Simulation summary

[hybrid DFT (HSE06)] diamond cubic Si in Fd-3m, cubic, Te_Si-V_Si pair, charge +1, spin 1/2, about Cs symmetry, nucleus: Si with 4 Si at 2.34 to 2.38 Å, 5.94 Å from the atom with the most spin, mean of 2 alike (remark: the isotropic part lacks core polarization): principal ²⁹Si hyperfine value (smallest in size) = -11.8 MHz, principal ²⁹Si hyperfine value (middle in size) = -12.0 MHz, principal ²⁹Si hyperfine value (largest in size) = -21.1 MHz